formula & space group & system & method & remark & result \\
\hline
corundum-type In2O3 & R-3c & F on O's site & r2SCAN with HSE06 band edges & Its formation energy is below zero at every Fermi level, so either the crystal takes up this defect in bulk, or a competing phase that would limit it isn't listed & (+/0) thermodynamic transition level above the valence band edge 2.72 eV; (+/0) thermodynamic transition level below the conduction band edge 0.02 eV \\
Cu2BeSiSe4 & I-42m & Al(Si) center, growth conditions giving the lowest defect formation energy & r2SCAN with HSE06 band edges & - & defect formation energy E^f for a mid-gap Fermi level -0.25 eV \\
ordered CdTe0.25Se0.75 & Pmm2 & H(i) center, growth conditions giving the lowest defect formation energy & r2SCAN+rVV10 with HSE06 band edges & further charges may be stable & formation energy (charge +1, Fermi level at VBM) 0.93 eV; formation energy (charge -1, Fermi level at VBM) 3.27 eV \\
rutile tin dioxide & P42/mnm & Vac(O)–Al(Sn) center & PBE0 & - & (2+/+) thermodynamic transition level above the valence band edge 0.46 eV \\